DFT results

crystal	case	functional	remark	result
amorphous In-Ga-Zn oxide (In:Ga:Zn = 1:1:2)	Zn atom (bonded to 4 O; 3.94 Å from the defect) at an O vacancy holding one H (charge +1; as H on metal; the missing O was bonded to 1 Ga and 2 Zn; nearest metals Ga at 1.9 Å, Zn at 1.9 Å, Zn at 2.5 Å, Ga at 3.3 Å and Zn at 3.4 Å)	HSE06 on r2SCAN geometries	such values missed their lab check; a learned potential made the glass	quadrupole coupling C_Q of ⁶⁷Zn -27.8 MHz
amorphous In-Ga-Zn oxide (In:Ga:Zn = 1:3:6)	Zn atom (bonded to 4 O; 2.98 Å from the defect) at an O vacancy (charge 0; the missing O was bonded to 1 Ga and 3 Zn; nearest metals Ga at 1.6 Å, Zn at 1.7 Å, Zn at 1.8 Å, Zn at 2.7 Å and Zn at 3.0 Å)	HSE06 on r2SCAN geometries	such values missed their lab check; a learned potential made the glass	quadrupole coupling C_Q of ⁶⁷Zn -17.4 MHz
amorphous In-Zn-O with In:Zn = 1:5	Zn atom (bonded to 4 O; 2.61 Å from the defect) at an O vacancy holding two H (charge +2; as one H on metal and a hydroxyl; the missing O was bonded to 2 In and 2 Zn; nearest metals Zn at 1.8 Å, In at 2.4 Å, In at 2.4 Å, Zn at 2.8 Å and Zn at 3.6 Å)	HSE06 on r2SCAN geometries	such values missed their lab check; a learned potential made the glass	quadrupole coupling C_Q of ⁶⁷Zn -23.4 MHz
amorphous Ga-Zn-O with Ga:Zn = 1:5	Zn atom (bonded to 4 O; 3.33 Å from the defect) at an O vacancy (charge +2; the missing O was bonded to 4 Zn; nearest metals Zn at 1.9 Å, Zn at 2.0 Å, Zn at 2.3 Å, Zn at 2.4 Å and Ga at 2.9 Å)	r²SCAN	such values missed their lab check; a learned potential made the glass; the sign means little, as η is near 1	quadrupole coupling C_Q of ⁶⁷Zn -16.7 MHz; field-gradient asymmetry η 0.97
a-In–Ga–Zn–O with cation ratio In:Ga:Zn = 3:2:1	Zn atom (neighbours O at 1.94, 2.00 and 2.09 Å; H at 1.53 Å; nearest metal Ga at 3.02 Å; 1.53 Å from the defect) at an O vacancy holding two H (charge 0; as two H on metals; the missing O was bonded to 1 In, 1 Ga and 1 Zn; nearest metals Ga at 1.8 Å, Zn at 1.9 Å, In at 2.2 Å, Ga at 3.2 Å and Ga at 3.5 Å)	LAK on r2SCAN geometries	such values missed their lab check; a learned potential made the glass	quadrupole coupling C_Q of ⁶⁷Zn -31.7 MHz; field-gradient asymmetry η 0.80
a-In–Ga–Zn–O with cation ratio In:Ga:Zn = 5:1:6	Zn atom (neighbours O at 1.99, 1.99, 2.12 and 2.41 Å; H at 1.69 Å; nearest metal In at 2.97 Å; 1.69 Å from the defect) at interstitial H (charge -1; as H on metal; nearest metals Zn at 1.7 Å, Zn at 1.9 Å, In at 2.3 Å, Zn at 2.5 Å and Zn at 3.1 Å)	LAK on r2SCAN geometries	such values missed their lab check; a learned potential made the glass; usually not the lowest form at this charge; includes a lasting rearrangement of the glass	quadrupole coupling C_Q of ⁶⁷Zn 22.5 MHz; field-gradient asymmetry η 0.81
amorphous In-Zn-O with In:Zn = 1:2	Zn atom (bonded to 4 O; 3.99 Å from the defect) at interstitial H (charge -1; as H on metal; nearest metals Zn at 1.6 Å, In at 1.8 Å, Zn at 2.3 Å, Zn at 3.3 Å and In at 3.4 Å)	LAK on r2SCAN geometries	such values missed their lab check; a learned potential made the glass; usually not the lowest form at this charge	quadrupole coupling C_Q of ⁶⁷Zn 22.3 MHz
a-In–Ga–Zn–O with cation ratio In:Ga:Zn = 3:1:1	Zn atom (bonded to 4 O at 1.88 to 2.05 Å), quenched structure 7, no defects	r²SCAN	such values missed their lab check; a learned potential made the glass	quadrupole coupling C_Q of ⁶⁷Zn 32.1 MHz; field-gradient asymmetry η 0.65
amorphous In-Ga-Zn oxide (In:Ga:Zn = 4:2:3)	Zn atom (bonded to 4 O; 3.77 Å from the defect) at interstitial H (charge -1; as a hydroxyl; nearest metals Zn at 2.4 Å, In at 2.7 Å, In at 2.8 Å, In at 2.8 Å and Ga at 3.4 Å)	HSE06 on r2SCAN geometries	such values missed their lab check; a learned potential made the glass; it may ionize in a larger cell; metals trap two of the electrons, and in HSE06 such forms are almost never as stable as charge +1; includes a lasting rearrangement of the glass; the sign means little, as η is near 1	quadrupole coupling C_Q of ⁶⁷Zn -14.5 MHz
amorphous Ga-Zn oxide (Ga:Zn = 1:1)	Zn atom (bonded to 4 O; 3.50 Å from the defect) at interstitial H (charge -1; as H on metal; nearest metals Zn at 1.6 Å, Zn at 2.0 Å, Zn at 3.2 Å, Ga at 3.2 Å and Zn at 3.5 Å)	HSE06 on r2SCAN geometries	such values missed their lab check; a learned potential made the glass; usually not the lowest form at this charge	quadrupole coupling C_Q of ⁶⁷Zn 29.8 MHz
a-In–Ga–Zn–O with cation ratio In:Ga:Zn = 2:1:2	Zn atom (bonded to 4 O; 3.76 Å from the defect) at an O vacancy holding one H (charge +1; as H on metal; the missing O was bonded to 1 In and 3 Zn; nearest metals Zn at 1.9 Å, Zn at 2.3 Å, Zn at 2.5 Å, In at 2.8 Å and Zn at 3.8 Å)	LAK on r2SCAN geometries	such values missed their lab check; a learned potential made the glass; the sign means little, as η is near 1	quadrupole coupling C_Q of ⁶⁷Zn 21.8 MHz
a-In–Ga–Zn–O with cation ratio In:Ga:Zn = 4:1:1	Zn atom (bonded to 5 O; 3.37 Å from the defect) at interstitial H (charge +1; as a hydroxyl; nearest metals Zn at 2.5 Å, In at 2.6 Å, In at 2.6 Å, In at 3.3 Å and Zn at 3.4 Å)	HSE06 on r2SCAN geometries	such values missed their lab check; a learned potential made the glass; the sign means little, as η is near 1	quadrupole coupling C_Q of ⁶⁷Zn 6.8 MHz
a-In–Ga–Zn–O with cation ratio In:Ga:Zn = 2:1:3	Zn atom (bonded to 4 O; 2.93 Å from the defect) at an O vacancy holding one H (charge +1; as H on metal; the missing O was bonded to 1 Ga and 2 Zn; nearest metals Ga at 1.8 Å, Zn at 1.9 Å, Zn at 2.1 Å, Zn at 2.9 Å and Ga at 3.3 Å)	HSE06 on r2SCAN geometries	such values missed their lab check; a learned potential made the glass	quadrupole coupling C_Q of ⁶⁷Zn 33.4 MHz
amorphous Ga-Zn-O with Ga:Zn = 1:2	Zn atom (bonded to 4 O; 3.90 Å from the defect) at an O vacancy (charge +2; the missing O was bonded to 1 Ga and 2 Zn; nearest metals Ga at 1.9 Å, Zn at 2.6 Å, Zn at 3.0 Å, Ga at 3.0 Å and Zn at 3.6 Å)	HSE06 on r2SCAN geometries	such values missed their lab check; a learned potential made the glass	quadrupole coupling C_Q of ⁶⁷Zn -30.8 MHz
amorphous In-Zn-O with In:Zn = 1:1	Zn atom (bonded to 4 O; 2.70 Å from the defect) at interstitial H (charge -1; as H on metal; nearest metals Zn at 1.6 Å, In at 2.0 Å, In at 2.7 Å, Zn at 2.7 Å and Zn at 2.8 Å)	r²SCAN	such values missed their lab check; a learned potential made the glass; usually not the lowest form at this charge; includes a lasting rearrangement of the glass	quadrupole coupling C_Q of ⁶⁷Zn 32.7 MHz; field-gradient asymmetry η 0.68
a-In–Ga–Zn–O with cation ratio In:Ga:Zn = 1:2:1	Zn atom (with a share of the trapped electrons; neighbours O at 1.94, 1.97 and 2.00 Å; nearest metal Ga at 2.51 Å; 1.54 Å from the defect) at an O vacancy (charge 0; the missing O was bonded to 2 In and 1 Ga; nearest metals Zn at 1.5 Å, Ga at 1.8 Å, In at 2.2 Å, In at 2.4 Å and In at 3.7 Å)	r²SCAN	such values missed their lab check; a learned potential made the glass	quadrupole coupling C_Q of ⁶⁷Zn 12.1 MHz; field-gradient asymmetry η 0.66